{"formula": "trigonal InAl2", "sg": "P-3m1, No. 164", "case": "(0001) in-plane biaxial strain of -3%", "xc": "PET-MAD-S 1.6 (machine-learned potential)", "remark": "without LO-TO splitting", "highest-frequency Γ mode without LO–TO splitting [cm⁻¹]": 285}
{"formula": "trigonal SiBi4Te7", "sg": "P-3m1, No. 164", "xc": "DFT-LDA", "directional harmonic mean hole mass ⟨1/mh*⟩⁻¹ [m₀]": 0.128}
{"formula": "monoclinic MoWCoNi2Si4", "sg": "C2, No. 5", "case": "C2 ordering, 100% unlike pairs", "xc": "HSE", "remark": "doubtful: it includes the strain energy of another functional's geometry", "formation enthalpy [eV/atom]": 0.00}
{"formula": "tetragonal Ta2Co", "sg": "I4/mcm, No. 140", "case": "(110) in-plane biaxial strain of +1%", "experimental value": "unstrained Ta2Co (C16, I4/mcm): band gap 0 eV (a metal, no gap)", "xc": "TM", "calculated bandgap energy [eV]": 0.00}
{"formula": "tetragonal KNa2VO4", "sg": "I-42m, No. 121", "xc": "GGA-PBEsol", "remark": "doubtful: the result may have an error that comes from the set-up or the analysis", "effective mass of electrons [m₀]": 2.21}
{"formula": "tetragonal Au2Mn", "sg": "I4/mmm, No. 139", "experimental value": "ordered moment 3 μB (CaC2 type, for Mn)", "xc": "GGA-PBEsol", "N(E) within ~0.2 eV of EF [states/eV per atom]": 0.311, "average electron speed at the Fermi level [10⁵ m/s]": 8.115, "spin polarization around the Fermi energy [%]": 0.44, "maximum spin magnetic moment on a single atom [μ_B]": 3.800}
{"formula": "monoclinic Hg2Zn6SeSTe6", "sg": "Cm, No. 8", "xc": "r²SCAN", "formation enthalpy [eV/atom]": -0.50}
{"formula": "Ir7Cd", "sg": "Fm-3m", "case": "on the lattice of Ir7Ga", "xc": "r²SCAN", "remark": "doubtful", "N(E) within ~0.2 eV of EF [states/eV per atom]": 0.684}
{"formula": "rhombohedral CaBi2ZrO6", "sg": "R3, No. 146", "case": "P = 8 GPa", "xc": "HSE06+BSE", "reflectance at 589 nm [%]": 19.47, "n(589 nm)": 2.580}
{"formula": "tetragonal Fe3Ni", "sg": "P4/mmm, No. 123", "xc": "GGA-PBEsol", "bulk modulus B [GPa]": 202}
{"formula": "triclinic CuFeBr2I2", "sg": "P1, No. 1", "case": "(010) in-plane biaxial strain of +1%", "xc": "GGA-PBEsol", "average volume per atom [Å³/atom]": 31.7}
{"formula": "monoclinic Cu2GeS3", "xc": "PET-OMat-S (machine-learned potential)", "average volume per atom [Å³/atom]": 18.8}
{"formula": "Zn2SnPbAs4", "sg": "Ama2", "xc": "SevenNet-0 (machine-learned potential)", "minimum optical phonon frequency ω_min at the Γ point (imaginary modes negative) [cm⁻¹]": 31.49}
{"formula": "cubic Mn4Rh4CoIr3Si4", "sg": "P-43m, No. 215", "xc": "HISS", "calculated bandgap energy [eV]": 0.00}
{"formula": "triclinic C4H5Br3O3", "sg": "P-1, No. 2", "case": "P = 6 GPa", "xc": "HSE06+D3", "remark": "doubtful", "directional harmonic mean hole mass ⟨1/mh*⟩⁻¹ [m₀]": 2.267}
{"formula": "trigonal CdHgZnSe3", "sg": "P3m1, No. 156", "xc": "GGA-PBEsol", "G_VRH [GPa]": 17.28, "Young's modulus (Voigt–Reuss–Hill average) [GPa]": 46.88, "c11 [GPa]": 79.25, "c12 [GPa]": 40.70, "c13 [GPa]": 39.17, "c33 [GPa]": 94.66}
{"formula": "rhombohedral Sc4Co2NiZn", "sg": "R-3m, No. 166", "case": "uniaxial strain ε = +4.5% along [1-100]", "xc": "MACE-MPA-0 (machine-learned potential)", "average volume per atom [Å³/atom]": 16.4}
{"formula": "trigonal Hf3TaSe8", "sg": "P-3m1, No. 164", "xc": "rev-vdW-DF2", "formation enthalpy [eV/atom]": -1.19}
{"formula": "orthorhombic Sr4SiGeO8", "sg": "Cmmm, No. 65", "xc": "HSE", "calculated bandgap energy [eV]": 5.14}
{"formula": "monoclinic Sc2AlNbO7", "sg": "Cm, No. 8", "xc": "HSE12", "absorption edge at α = 10 μm⁻¹ [eV]": 6.522, "reflectance at 589 nm [%]": 9.347, "n(589 nm)": 1.881, "k at 589 nm": 0.000, "n(193 nm)": 2.588, "k at 193 nm": 0.045}
{"formula": "monoclinic Sr2Zr3O8", "sg": "C2/m, No. 12", "xc": "HSE", "shortest Zr–neighbor distance in the first coordination shell [Å]": 2.042, "longest center-to-vertex distance in the Zr coordination polyhedron [Å]": 2.223}
{"formula": "monoclinic Zr3PdNi3P4", "sg": "Pm, No. 6", "xc": "r²SCAN", "formation enthalpy [eV/atom]": -1.06}
{"formula": "orthorhombic MnFe3Pd3Ni", "sg": "Pmm2, No. 25", "case": "(001) in-plane biaxial strain of +2.4%", "xc": "r²SCAN", "remark": "doubtful", "strain energy [meV per atom]": 14.45}
{"formula": "orthorhombic ZnSiN2", "xc": "PET-OMAD-S (machine-learned potential)", "formation enthalpy [eV/atom]": -0.93}
{"formula": "monoclinic Nb2Mo5", "sg": "C2/m, No. 12", "xc": "r²SCAN+rVV10", "average volume per atom [Å³/atom]": 16.1}
{"formula": "rhombohedral HfTi2Cr2N5", "sg": "R3m, No. 160", "case": "R3m ordering, 20% unlike pairs", "xc": "r²SCAN", "N(E) within ~0.4 eV of EF [states/eV per atom]": 0.285, "spin polarization around the Fermi energy [%]": -7.37, "maximum spin magnetic moment on a single atom [μ_B]": 2.517, "relative energy E_rel (reference: R-3m ordering) [meV per atom]": 5.518}
{"formula": "orthorhombic ZrFe5B2", "sg": "Immm, No. 71", "case": "FM ordering", "xc": "DFT-LDA", "calculated bandgap energy [eV]": 0.00}
{"formula": "monoclinic PNbO4", "sg": "C2/c, No. 15", "xc": "r²SCAN", "mass density [g/cm^3]": 3.603, "mean nearest-neighbour (NN) spacing [Å]": 1.723, "a-axis lattice constant [Å]": 8.212, "cell length b [Å]": 9.177, "c-axis length [Å]": 5.024, "β (conventional cell) [deg]": 113.8}
{"formula": "rhombohedral MgCd5ZnTe7", "sg": "R3m, No. 160", "case": "uniaxial strain ε = +2% along [11-20]", "xc": "optPBE-vdW", "calculated direct band gap [eV]": 0.667}
{"formula": "hexagonal MoAu5", "sg": "P-62m, No. 189", "case": "(0001) in-plane biaxial strain of +1%", "xc": "r²SCAN", "a-axis lattice constant [Å]": 4.998, "c-axis length [Å]": 4.822, "mass density [g/cm^3]": 17.21, "mean nearest-neighbour (NN) spacing [Å]": 2.832, "shortest Au–neighbor distance in the first coordination shell [Å]": 2.779, "longest center-to-vertex distance in the Au coordination polyhedron [Å]": 2.949}
{"formula": "monoclinic Rh6Cu3AlIn2", "sg": "C2/m, No. 12", "xc": "GGA-PBEsol", "bulk modulus B [GPa]": 199}
{"formula": "tetragonal RuAl2", "sg": "I4/mmm, No. 139", "case": "uniaxial strain ε = +2% along [110]", "xc": "WC", "reflectance at 589 nm [%]": 44.70, "n(589 nm)": 4.858, "k at 589 nm": 0.905, "n(193 nm)": 2.120, "k at 193 nm": 2.964}